Computed values

PET-MAD-S 1.6 (machine-learned potential) gives SrMgAl2Si2 (strontium magnesium aluminum silicide) [P-3m1] a K_0 of 52 GPa.
r2SCAN+D3(BJ) gives an Ag substitutional on Cu in stannite Cu2CdSnTe4 (1 in 8) (remark: doubtful: it includes the strain energy of another functional's geometry) a substitutional energy of 0.09 eV.
HSE06 hybrid DFT gives D019 Co3Pt(0001) [P63/mmc] (8.2 Å film) (remark: doubtful: it includes the strain energy of another functional's geometry) an E_surf of 1.24 J m⁻².
r2SCAN meta-GGA gives the (101) facet of Sr3Ti2O6 (strontium titanium oxide) [I4/mmm] (7.6 Å film) a computed band gap of 0.00 eV.
r2SCAN meta-GGA predicts that ilmenite-type ZnGeO3(10-11) [R-3] (8.2 Å film) has a computed smallest direct gap of 2.389 eV.
r2SCAN+rVV10 predicts that intermetallic Zr3RhPd2Al3(10-10) [P-62m] (18.5 Å film) has a work function φ of 3.80 eV.
r2SCAN meta-GGA predicts that a neutral Zn-site vacancy (6-fold site) in intermetallic Zn13Al2 [R-3m] (30-atom cell) has a DOS near E_F (about ±0.4 eV) of 0.334 states/eV per atom.
DFT (PBEsol) gives a neutral Mg-on-Cd antisite (site 2 of 2) in Mg3Cd3Zn2O8 [Amm2] (32-atom cell, from the pure elements) a defect formation enthalpy ΔH_f of -3.20 eV.